Q: What does HSE06 hybrid DFT give for AgZr6Al (P4/mmm)?
A: The K0 is 101 GPa.

Q: What does DFT (PBEsol) give for Cd4HgS3Te2 (R3m)?
A: The K0 is 50 GPa.

Q: What does r2SCAN meta-GGA give for Mg3P2 (P-3m1)?
A: The K0 is 67 GPa.

Q: What does SevenNet-l3i5 (machine-learned potential) give for Ga2AlPAs2 (P3m1)?
A: The K0 is 67 GPa.

Task: estimate the DFT (PBEsol) result for TaRuNiAl (P4mm).
Answer: K0 211 GPa

Task: estimate the rVV10 result for ScBrI2 (Cm).
Answer: K0 10 GPa

Task: estimate the PET-OMat-S (machine-learned potential) result for Y2Ni4Si2AsP (Amm2).
Answer: K0 134 GPa

Q: What does DFT (PBEsol) give for Ru2NiPtO8 (Immm)?
A: The K0 is 235 GPa.

Task: estimate the DFT (PBEsol) result for Zr5Li (P4/mmm).
Answer: K0 59 GPa

Q: What does PET-OMAD-S (machine-learned potential) give for AgV2Ga4 (I4/mmm) (remark: doubtful: the cell is unstable against strain in DFT)?
A: The K0 is 119 GPa.

Task: estimate the PET-OMat-S (machine-learned potential) result for IrPtSn4 (P4/mmm).
Answer: K0 95 GPa

Task: estimate the DFT (PBEsol) result for YLuV2O8 (I-4m2).
Answer: K0 142 GPa